First-principles data

compound	case	theory	remark	result
amorphous ZrO2 on amorphous Al2O3	O atom (bonded to 1 Al at 1.77 Å and 2 Zr at 1.96 to 2.62 Å; 1.5 Å from the defect's centre; 0.3 Å into the amorphous ZrO2 from the interface) at an O vacancy (charge +2; 1.1 Å into the amorphous Al2O3 from the interface) in a stack	r2SCAN ΔSCF on HSE06 geometries	atoms' shifts narrowly missed their lab check; one small model of the interface	core-level O 1s binding-energy shift (relative to the mean line inside the amorphous ZrO2 without the defect) 1.00 eV
amorphous HfO2 on monolayer MoS2	O atom (bonded to 3 Hf at 2.03 to 2.19 Å; 4.4 Å from the defect's centre; 6.6 Å into the amorphous HfO2 from the interface) at an O vacancy (charge +2; 5.1 Å into the amorphous HfO2 from the interface) in a stack	HSE06 ΔSCF on HSE06+D3(BJ) geometries	atoms' shifts narrowly missed their lab check; one small model of the interface; includes a wider rearrangement of the stack	core-level O 1s binding-energy shift (relative to the same atom without the defect) 0.98 eV
amorphous indium gallium oxide with an atomic In:Ga ratio of 1:5	O atom (of a hydroxyl; neighbours Ga at 1.96 Å (which has 5 O), In at 2.13 Å (6 O); H at 0.989 Å; 0.99 Å from the defect) at interstitial H (charge +1; as a hydroxyl; nearest metals Ga at 2.5 Å, Ga at 2.6 Å, In at 2.7 Å, Ga at 3.2 Å and Ga at 3.4 Å)	LAK ΔSCF on r2SCAN geometries	a learned potential made the glass; includes a lasting rearrangement of the glass; without the cell's charged background, about 0.2 eV higher per unit of positive charge	core-level O 1s binding-energy shift (relative to its element's mean in the defect-free film) 0.61 eV
Ru(0001) surface with a 1/4 ML p(2×2) oxygen adlayer in hcp hollow sites	O atom (bonded to C and Si) of intact adsorbed (3-aminopropyl)triethoxysilane, coverage 0.57 per nm²	r2SCAN ΔSCF on r2SCAN+rVV10 geometries	not checked against measurements; the hole is probably overscreened in this small cell	core-level O 1s binding-energy shift (relative to O bonded to C and Si in gaseous APTES, after adding the adsorbate-free surface's work function) 0.65 eV; final-state (screening) part of the O 1s shift (relative to O bonded to C and Si in gaseous APTES, after adding the adsorbate-free surface's work function) -1.32 eV
Hf0.5Zr0.5O2 on SiO2/Si(001)	O atom (bonded to 3 Zr at 2.06 to 2.35 Å; 2.5 Å from the defect's centre; 3.8 Å into the amorphous Hf0.5Zr0.5O2 from the SiO2/Hf0.5Zr0.5O2 interface nearest the channel's lower face) at an O vacancy (charge +2; 2.8 Å into the amorphous Hf0.5Zr0.5O2 from the SiO2/Hf0.5Zr0.5O2 interface nearest the channel's lower face) in a stack	r2SCAN ΔSCF on HSE06 geometries	atoms' shifts narrowly missed their lab check; one small model of the interface; atoms move off their sites; the defect has rebonded away from its first site; a final state kept from drawing electrons into an empty level; includes this model's interface dipole	core-level O 1s binding-energy shift (relative to the mean line inside the amorphous SiO2 on the channel's upper face without the defect) -1.47 eV
orthorhombic Hf0.5Zr0.5O2 between TiN(111) electrodes with 5.6 more O per nm²	O atom (bonded to 1 Si at 1.65 Å, 1 Zr at 2.11 Å and 1 Hf at 2.12 Å; bonded to the added Si; 3.8 Å into the orthorhombic Hf0.5Zr0.5O2 from the electrode's outer plane that the polarization points away from) at Si on Zr's site (3.2 Å into the orthorhombic Hf0.5Zr0.5O2 from the electrode's outer plane that the polarization points away from) in a stack	PBEsol ΔSCF on r2SCAN geometries	atoms' shifts narrowly missed their lab check; one small model of the interface; the oxide has a head-to-head domain wall; the shift's zero is unsure by a few tenths of an eV	core-level O 1s binding-energy shift (relative to the mean line 3 to 5.5 Å from the metal in the orthorhombic Hf0.5Zr0.5O2 without the defect) 0.40 eV; initial-state part of the O 1s shift (relative to the mean line 3 to 5.5 Å from the metal in the orthorhombic Hf0.5Zr0.5O2 without the defect) -0.21 eV; final-state (screening) part of the O 1s shift (relative to the mean line 3 to 5.5 Å from the metal in the orthorhombic Hf0.5Zr0.5O2 without the defect) 0.61 eV
H/Si(100)-(2×1) (1 ML, one H per dimer atom)	O atom (in C5H6F3O2; bonded to H and C; donating an H bond to O) of reacted trifluoroacetylacetone (enol) (turned into C5H6F3O2 (with H from the slab, on Si)), coverage 0.85 per nm²	r2SCAN ΔSCF on r2SCAN+rVV10 geometries	not checked against measurements; other products may be lower	core-level O 1s binding-energy shift (relative to O bonded to H and C in gaseous Htfac) -1.95 eV; initial-state part of the O 1s shift (relative to O bonded to H and C in gaseous Htfac) -0.89 eV; final-state (screening) part of the O 1s shift (relative to O bonded to H and C in gaseous Htfac) -1.06 eV
amorphous gallium zinc oxide with an atomic Ga:Zn ratio of 1:5	O atom (neighbours Ga at 1.79 Å (which has 4 O), Ga at 1.83 Å (4 O), Zn at 2.12 Å (5 O)), defect-free, quenched sample 5	HSE06 ΔSCF on r2SCAN geometries	not checked against measurements; a learned potential made the glass	core-level O 1s binding-energy shift (relative to its element's mean in the defect-free film) 0.33 eV